Computed values

Q: What does r2SCAN+rVV10 give for MgHf2 [P-3m1]?
A: The mass per unit volume is 9.45 g/cm3, the signed distance to the hull of all other phases (positive above) is 40 meV/atom, the atomization energy per atom is 5.02 eV per atom and the N(EF) is 0.66 per eV per atom.